DFT results

| Compound | Space group | Case | Theory | Formation energy [eV] |
|---|---|---|---|---|
| LaNa2KCl6 | #146 | neutral La(Na) defect (site 2 of 2), 30-atom cell, from the pure elements | PBEsol | 1.45 |